Calculated properties

BaNiMn2O6 (Cmcm); PBE; average volume per atom: 13.6 Å3/atom
Sr2MnGaO6 (Fm-3m); r2SCAN; average volume per atom: 11.4 Å3/atom
LiAlSiO4 (Pc); HSE06; formation energy: -2.88 eV/atom [expt.: LiAlSiO4 (β-eucryptite): formation enthalpy -2060 kJ/mol (single crystal, 298 K)]
BaPbSe2 (R-3m); r²SCANh; average volume per atom: 33.0 Å3/atom
ScHS (P-6m2); r²SCAN+rVV10; calculated minimum direct energy gap: 1.21 eV
VCr2P3 (P63/mmc); r2SCAN; compression modulus: 114 GPa
Mn4FeP3 (P6322), spin polarization neglected; PBE; average volume per atom: 10.8 Å3/atom
Cs2LiScP2 (Ibam); HSEsol; calculated minimum direct energy gap: 2.09 eV; ρ_calc: 3.68 g/cm^3; formation energy with respect to competing phases: -28 meV per atom
Ta3B2 (P4/mbm); PBE; average volume per atom: 12.7 Å3/atom
MnIrGa (I-4m2); r2SCAN; average volume per atom: 16.9 Å3/atom
La3Ni3SiP2 (Cmcm); PBE; formation energy: -1.03 eV/atom
Dy2AuAl6Si4 (R-3m); PBE (remark: 4f moments left out); magnetization M: 0.00 μ_B/atom
Cs2GeI6 (Fm-3m); HSE06; calculated band gap Eg: 0.09 eV
LiLaTe2 (R-3m); r2SCAN; formation energy: -1.60 eV/atom
tetragonal AgI; r²SCAN+rVV10; formation energy: -0.27 eV/atom [expt.: AgI (phase not stated): formation enthalpy -62.3 kJ/mol (298 K)]
Ba3LaBi2 (P4/mmm); PBE; magnetization M: 0.00 μ_B/atom
Cd3V2O8 (P-1); r2SCAN; average volume per atom: 13.2 Å3/atom
Cs2KTaS4 (P213); HSE06; magnetization M: 0.00 μ_B/atom
CaCuPt2O6 (Cmmm); r2SCAN; largest local moment: 0.57 μB; volume magnetization μ0M: 0.00 T; energy advantage of parallel spin alignment over the best alternative arrangement: -8 meV per magnetic atom
Sc5Mg3Pd2Cd2 (F-43m); r2SCAN; magnetization M: 0.00 μ_B/atom
CuAlSnS4 (P222); HSEsol; calculated band gap Eg: 1.66 eV
NdAsO4 (I41/amd); r2SCAN (remark: 4f levels left out); calculated minimum direct energy gap: 4.77 eV
KMgInSb2 (I-4m2); r2SCAN; electronic contribution to the dielectric constant from r2SCAN: 9.53
GdAgZnP2 (P3m1); r2SCAN; compression modulus: 88 GPa